C on O's site with added H near the interface of amorphous SiO2 on amorphous InGaZnO4, 1.2 Å into the amorphous SiO2 from interface 1
functional: HISS
remark: one site in one model; a metastable level in HSE06; includes a wider rearrangement of the stack; an unsure charge correction; its depth differs with its charge; the same calculation in HSE06 missed its lab check
E<sub>t</sub> − E<sub>v</sub> (+2/+1), a-InGaZnO<sub>4</sub>: 1.94 eV

Ga vacancy with 2 added H near the amorphous Al<sub>2</sub>O<sub>3</sub>/amorphous InGaZnO<sub>4</sub> interface, 2.2 Å deep in a-InGaZnO<sub>4</sub>, measured from interface 1
functional: HISS
remark: one site in one model; a metastable level in HSE06; the glass itself may hold the carrier; includes a wider rearrangement of the stack; the same calculation in HSE06 missed its lab check
E<sub>t</sub> − E<sub>v</sub> (+1/0), a-InGaZnO<sub>4</sub>: 2.88 eV

near-interface Zn_Hf in an a-HfO<sub>2</sub>/a-InGaZnO<sub>4</sub> stack, layer: amorphous HfO<sub>2</sub>, distance from interface 2: 5.5 Å, bonded atoms: 7 O
functional: TASK
remark: one site in one model; a metastable level in HSE06; involves a charge at which the stack's own anions bond to each other; the same calculation in HSE06 missed its lab check
E<sub>t</sub> − E<sub>v</sub> (0/-1), a-InGaZnO<sub>4</sub>: 0.85 eV